Simulation summary

V4Pd [No. 69] by MEAM (force field) => lowest optical phonon at the zone centre (negative if imaginary) 79.14 cm⁻¹
AuGaGeSe4 [No. 82] by PBEsol => lowest optical phonon at the zone centre (negative if imaginary) 39.57 cm⁻¹
CdSc2SnO6 [No. 146] by PBEsol => lowest optical phonon at the zone centre (negative if imaginary) 104.7 cm⁻¹, mean electronic relative permittivity 4.789, long-wavelength refractive index (mean over directions) 2.188, birefringence (extraordinary less ordinary index) -0.066
Ag2HgBr2I2 [No. 1] by PET-OMat-S (machine-learned potential) => lowest optical phonon at the zone centre (negative if imaginary) 25.88 cm⁻¹
LaCoSn6 [P4/mmm] by PBEsol => lowest optical phonon at the zone centre (negative if imaginary) -27.37 cm⁻¹
Zr5Cu3 [No. 123] by MACE-MPA-0 (machine-learned potential) => lowest optical phonon at the zone centre (negative if imaginary) 60.60 cm⁻¹
C14H9I [Pnma], at 3 GPa by PET-OMAD-S+D3(BJ) (machine-learned potential) (remark: doubtful: it relaxed to a cell whose proportions differ from the given one's by over 8%) => lowest optical phonon at the zone centre (negative if imaginary) 25.61 cm⁻¹
Nb6AlGa [P-4m2] by SevenNet-0 (machine-learned potential) => lowest optical phonon at the zone centre (negative if imaginary) 69.57 cm⁻¹
Sc5P4Se [No. 71] by SevenNet-l3i5 (machine-learned potential) => lowest optical phonon at the zone centre (negative if imaginary) 91.07 cm⁻¹
Cu5Ir [Cmmm] by PET-OMat-S (machine-learned potential) => lowest optical phonon at the zone centre (negative if imaginary) 123.8 cm⁻¹
Pd3Ag2Cu2 [C2/m] by PET-OMat-S (machine-learned potential) => lowest optical phonon at the zone centre (negative if imaginary) 85.47 cm⁻¹
D022 NbAl3 [I4/mmm] by r2SCAN => lowest optical phonon at the zone centre (negative if imaginary) 175.0 cm⁻¹
CdHg5S5Se [No. 156] by PET-OMAD-S (machine-learned potential) => lowest optical phonon at the zone centre (negative if imaginary) 15.92 cm⁻¹
C13H17I2N5O2Pt [No. 2] by rVV10 => lowest optical phonon at the zone centre (negative if imaginary) 20.82 cm⁻¹
TiTaFeCo [No. 216] by MACE-MPA-0 (machine-learned potential) => lowest optical phonon at the zone centre (negative if imaginary) 161.9 cm⁻¹
ZrNiGe4 [No. 123] by PET-OMat-S (machine-learned potential) => lowest optical phonon at the zone centre (negative if imaginary) 94.38 cm⁻¹
Ni2AgCu2Al5 [No. 12] by EAM (force field) (remark: doubtful: it relaxed to a cell whose proportions differ from the given one's by over 8%) => lowest optical phonon at the zone centre (negative if imaginary) 35.62 cm⁻¹
WCo12 [No. 204] by SevenNet-l3i5 (machine-learned potential) => lowest optical phonon at the zone centre (negative if imaginary) 85.60 cm⁻¹
Ti2Mn2Ir2AlGe [No. 115] by PET-OMat-S (machine-learned potential) => lowest optical phonon at the zone centre (negative if imaginary) 116.1 cm⁻¹
ordered Mg0.25Cd0.5Zn0.25Te [No. 111] by GAM => lowest optical phonon at the zone centre (negative if imaginary) 37.81 cm⁻¹
Hg3PbTe4 [P-43m] by PBEsol => lowest optical phonon at the zone centre (negative if imaginary) 12.16 cm⁻¹
Ba4BiTe2Br [I4/mmm] by PET-OMAD-S+D3(BJ) (machine-learned potential) => lowest optical phonon at the zone centre (negative if imaginary) 36.37 cm⁻¹
ordered SrSn0.75Si0.25 [No. 25] by PET-MAD-S 1.6 (machine-learned potential) => lowest optical phonon at the zone centre (negative if imaginary) 39.93 cm⁻¹
CsNa2SbSe4 [No. 121] by MACE-MPA-0 (machine-learned potential) => lowest optical phonon at the zone centre (negative if imaginary) 37.80 cm⁻¹